Computed values

Compound & Space group & System & Method & Remark & Result \\
\hline
orthorhombic Ca$_2$Ir$_3$PtSi$_4$ & C222 & manganese incorporated on the iridium sublattice (4-fold site), substitution level 1/9 & r2SCAN & - & mean density of states in a window of roughly ±0.4 eV centred on E$_F$ 0.472 states/eV per atom; electron spin polarization in an energy window around E$_F$ -3.07 %; total spin magnetic moment of the cell 3.288 Bohr magnetons; maximum site-projected spin moment 3.629 Bohr magnetons \\
trigonal SnGeSi$_4$ & P-3m1 & neutral native germanium interstitial, 36-atom supercell & revTPSS & - & mean density of states in a window of roughly ±0.4 eV centred on E$_F$ 0.149 states/eV per atom \\
tetragonal ScZrTe & P4/nmm & - & r2SCAN & - & mean density of states in a window of roughly ±0.4 eV centred on E$_F$ 0.646 states/eV per atom \\
cubic ScPt$_7$ & Fm-3m & - & r2SCAN+D3(BJ) & - & mean density of states in a window of roughly ±0.4 eV centred on E$_F$ 0.886 states/eV per atom \\
hexagonal Ti$_2$Sn & P6$_3$/mmc & - & r2SCAN & - & mean density of states in a window of roughly ±0.4 eV centred on E$_F$ 0.774 states/eV per atom \\
tetragonal MnFeNi$_6$ & P4/mmm & cobalt incorporated on the nickel sublattice (site 5 of 5), 4.17% Co substitution & PBEsol & - & mean density of states in a window of roughly ±0.4 eV centred on E$_F$ 0.930 states/eV per atom; electron spin polarization in an energy window around E$_F$ -12.35 %; total spin magnetic moment of the cell 38.69 Bohr magnetons; maximum site-projected spin moment 3.131 Bohr magnetons \\
trigonal HfZrCS & P-3m1 & bromine incorporated on the sulfur sublattice, substitution level 1/8 & HSE06 & - & mean density of states in a window of roughly ±0.4 eV centred on E$_F$ 0.213 states/eV per atom \\
cubic LiNiH$_3$ & Pm-3m & - & LDA & - & mean density of states in a window of roughly ±0.4 eV centred on E$_F$ 0.152 states/eV per atom \\
L21 MnFe$_2$Si & - & - & PBEsol & - & mean density of states in a window of roughly ±0.4 eV centred on E$_F$ 0.817 states/eV per atom; electron spin polarization in an energy window around E$_F$ 84.42 %; maximum site-projected spin moment 2.413 Bohr magnetons \\
cubic Ti$_6$Al$_2$N & Fm-3m & neutral aluminum vacancy, 36-atom supercell & r2SCAN+D3(BJ)-ATM & - & mean density of states in a window of roughly ±0.4 eV centred on E$_F$ 1.020 states/eV per atom \\
CaRhGe3 & I4mm & Zr substituting for Ca, 1 in 5 & rMS-RPBEl & - & mean density of states in a window of roughly ±0.4 eV centred on E$_F$ 0.316 states/eV per atom \\
monoclinic ordered Sr$_{0.75}$Ca$_{0.25}$Rh$_2$ & Cm & neutral rhodium vacancy (site 2 of 4), 36-atom supercell & r2SCAN+D3(BJ) & doubtful: the average over energy may be far from the value at the Fermi level itself, and can even change the other way & mean density of states in a window of roughly ±0.4 eV centred on E$_F$ 0.965 states/eV per atom \\
tetragonal YCu$_4$Al$_2$ & I4/mmm & - & HSE06 & - & mean density of states in a window of roughly ±0.4 eV centred on E$_F$ 0.305 states/eV per atom \\
TiVS3 & P21/m & Sb substituting for S (4-fold site), 1 in 18 & BEEF-vdW & - & mean density of states in a window of roughly ±0.4 eV centred on E$_F$ 0.683 states/eV per atom \\
triclinic Y$_8$IrZn$_2$ & P-1 & neutral antisite yttrium on the zinc sublattice, 33-atom supercell & r2SCAN & - & mean density of states in a window of roughly ±0.4 eV centred on E$_F$ 0.831 states/eV per atom \\
monoclinic W$_3$ReSSe$_7$ & Pm & - & HLE17 & - & mean density of states in a window of roughly ±0.4 eV centred on E$_F$ 0.221 states/eV per atom; electron spin polarization in an energy window around E$_F$ 12.60 %; maximum site-projected spin moment 0.480 Bohr magnetons \\
L10 VIr & P4/mmm & Mo substituting for V, 1 in 16 & r2SCAN+SOC & - & mean density of states in a window of roughly ±0.4 eV centred on E$_F$ 0.990 states/eV per atom \\
Au4Al3 & I4/mmm & - & HSE06 & - & mean density of states in a window of roughly ±0.4 eV centred on E$_F$ 0.162 states/eV per atom \\
L12 Pt3In & Pm-3m & Rh substituting for In, 1 in 8 & rMS-RPBEl & - & mean density of states in a window of roughly ±0.4 eV centred on E$_F$ 0.842 states/eV per atom \\
orthorhombic Y$_2$Pt$_3$Pd$_3$ & Pmmm & silver incorporated on the platinum sublattice (site 3 of 3), substitution level 1/12 & r2SCAN & - & mean density of states in a window of roughly ±0.4 eV centred on E$_F$ 0.548 states/eV per atom \\
HfRh2Zn & Fm-3m & neutral Rh-on-Hf antisite, 32-atom cell & PBEsol & - & mean density of states in a window of roughly ±0.4 eV centred on E$_F$ 0.385 states/eV per atom \\
monoclinic IrRh$_5$Al$_6$ & C2/m & - & r2SCAN & - & mean density of states in a window of roughly ±0.4 eV centred on E$_F$ 0.312 states/eV per atom \\
rhombohedral SrSc$_2$FeO$_6$ & R-3 & ruthenium incorporated on the iron sublattice, substitution level 1/4 & HSE06 & - & mean density of states in a window of roughly ±0.4 eV centred on E$_F$ 0.102 states/eV per atom; electron spin polarization in an energy window around E$_F$ 100 %; total spin magnetic moment of the cell 16 Bohr magnetons; maximum site-projected spin moment 3.811 Bohr magnetons \\
cubic Co$_3$Sn$_7$ & Im-3m & neutral cobalt vacancy, 40-atom supercell & r2SCAN & - & mean density of states in a window of roughly ±0.4 eV centred on E$_F$ 0.467 states/eV per atom \\